SiMe3(NMe2) adsorbed on hydroxylated bixbyite Y2O3(111), with 3.1 bridging OH per nm², coverage 0.52 per nm², intact
functional: r2SCAN+rVV10
remark: not checked against measurements
E_ads (negative for stable adsorption): -0.95 eV

single Ga atom on S-deficient freestanding monolayer GaS, one S atom removed from the top surface, at the transition state for passing through
functional: r2SCAN+rVV10
h above the central plane of the sheet: -2.17 angstrom
q_Bader(Ga): 0.54 e
Hirshfeld magnetic moment of Ga: 0.00 Bohr magnetons
net spin moment: 1 Bohr magnetons
shortest Ga–S interatomic distance: 2.10 angstrom
shortest Ga-Ga separation: 2.35 angstrom

H-graphene system (single atom, defect-free sheet, no substrate)
functional: HSE06-D3(BJ) on r2SCAN+rVV10 geometries
remark: barely checked against measurements
BE at the most stable site (vs. gas-phase atom, positive if bound): 0.77 eV
energy relative to ½ H2 (at its deepest site): 1.49 eV

a-In–Ga–Zn–O with cation ratio In:Ga:Zn = 1:1:2, Ga atom (bonded to 4 O; 3.23 Å from the defect) at interstitial H (charge +1; as a hydroxyl; nearest metals In at 2.5 Å, Zn at 2.5 Å, In at 2.7 Å, In at 2.7 Å and Zn at 2.7 Å)
functional: r²SCAN
remark: not checked against measurements; a learned potential made the glass; without the cell's charged background, about 0.2 eV higher per unit of positive charge; with the core hole its sign may differ
initial-state Ga 1s binding energy relative to the average for gallium in the defect-free film: 0.08 eV
Ga 1s binding energy shift in the initial-state approximation, relative to the same atom without the defect: 0.19 eV

hexagonal La2O3, hydrogen in an interstitial position neighboring a native oxygen interstitial, in its lowest form at each charge
functional: DD-r2SCAN
remark: not checked against measurements
lowest principal value of the elastic dipole tensor for q = +1, EF = E_VBM (positive = expansive): 9.2 eV
P2 (principal elastic dipole components ordered P1 ≤ P2 ≤ P3, positive = expansive), q = +1, EF = E_VBM: 16.4 eV
P_max(q = +1, EF = E_VBM), largest eigenvalue of the elastic dipole tensor (positive = expansion): 22.1 eV

YF3 bulk phase [Pnma], etch reaction YF3(s) + H(Me2amd)(g) → YF2(Me2amd)(g) + HF(g) (Me2amd = N,N'-dimethylacetamidinate)
functional: ωB97M-V//r2SCAN+rVV10
remark: only r2SCAN+rVV10 has a lab check's verdict
total reaction energy per atom removed: 4.80 eV

α-cristobalite SiO2(101) with 4.9 Si-H per nm², etch step (*O)3SiH + HF(g) + NH3(g) → (*O)2SiHF + *OH + NH3(g) (HF breaking the Si-O back bond, with NH3 as the proton's relay), 1.63 nm² cell
functional: HSE06-D3(BJ)//r2SCAN+rVV10
remark: the saddle covers only a later part of the step
computed thin-slab band gap including surface states at the transition state: 6.44 eV

(0001) surface of ruthenium with one adatom, reaction Ru(CO)4* + CO(g) → Ru(CO)5* at the added Ru atom (originally bonded to 3 Ru), 1.57 nm² cell
functional: rev-vdW-DF2//r2SCAN+rVV10
remark: not checked against measurements; a state may be metastable; its electronic state is in doubt
reaction energy of ligand uptake: -0.95 eV